According to HSE06 hybrid DFT, In<sub>2</sub>Ga<sub>6</sub>N<sub>7</sub>Sb (space group #6) has a density of states within about 0.4 eV of the Fermi level of 0.077 states/eV per atom.
According to DFT (PBEsol), the (001) surface plane of La-Ga compound La<sub>5</sub>Ga<sub>2</sub> (space group #15) (13.0 Å thick) has a surface energy of 1.02 J/m².
According to HSE06 hybrid DFT, BaIrPtO6 (space group P312) has a calculated widest gap near the Fermi level of 1.089 eV, a calculated gap between filled and empty levels of 1.089 eV and a largest spin moment on one atom of 1.464 μB.
According to HSE06 hybrid DFT, the Mo-Co-Cu compound MoCo<sub>2</sub>Cu (space group #139) has a volume of 11.5 Å³ per atom.
According to PBE0, the neutral zinc vacancy in Zn<sub>2</sub>Sn<sub>2</sub>P<sub>3</sub>Sb (space group #5) (32-atom host supercell) has a calculated widest gap near the Fermi level of 1.144 eV and a calculated gap between filled and empty levels of 1.144 eV.
At the HISS level, the (11-20) surface plane of Ga<sub>2</sub>Al<sub>2</sub>N<sub>3</sub>P (space group #160) (4.9 Å thick) shows a calculated smallest direct gap of 2.209 eV.
According to r2SCAN meta-GGA, Hg<sub>2</sub>Mg<sub>3</sub>STe<sub>3</sub>Se (space group #6) has a mean distance from Se to its 4 nearest neighbours of 2.624 Å and a mean distance from Te to its 4 nearest neighbours of 2.792 Å.
At the DFT (PBEsol) level, the (110) surface plane of W-Ir-Ni compound W<sub>5</sub>Ir<sub>4</sub>Ni (space group #123) (3.9 Å thick) (remark: doubtful) shows a density of states within about 0.2 eV of the Fermi level of 0.883 states/eV per atom.
According to HSE06 hybrid DFT, the (100) surface plane of magnesium germanide (Mg<sub>3</sub>Ge<sub>2</sub>) (space group #96) (10.6 Å thick) has a density of states within about 0.2 eV of the Fermi level of 0.176 states/eV per atom.
According to DFT (PBEsol), vanadium incorporated on the sulfur sublattice in RbCrS<sub>2</sub>O<sub>8</sub> (space group #147) (substitution level 1/6) has a net spin moment of the cell of 8 μB and a largest spin moment on one atom of 2.127 μB.
At the MACE-MPA-0 (machine-learned potential) level, Tl substituting for Sn (next to 1 Ge, 1 Si and 2 Sn) in SnGe2Si4 (space group P1) (1 in 4) shows a substitution energy of 0.68 eV.
At the DFT (PBEsol) level, Cd substituting for In in AgInSe2 (space group R-3m) (1 in 7) shows a substitution energy of 0.49 eV.
According to rev-vdW-DF2, the (100) surface of BaPt2Al2 (space group P4/nmm) (11.1 Å film) has a density of states within about 0.2 eV of the Fermi level of 0.525 states/eV per atom.
At the r2SCAN meta-GGA level, the (11-20) surface plane of Pt-Au-Zn compound Pt<sub>2</sub>AuZn<sub>7</sub> (space group #156) (4.3 Å thick) shows a surface energy of 0.91 J/m².
At the WC level, the (10-10) surface plane of Zr-Pt-Pd-Al compound Zr<sub>3</sub>PtPd<sub>2</sub>Al<sub>3</sub> (space group #189) (11.9 Å thick) shows a work function of 3.27 eV.
At the PBE0@PBE level, the (001) surface plane of huanzalaite (MgWO<sub>4</sub>) (4.9 Å thick) shows an ionization potential of 9.35 eV.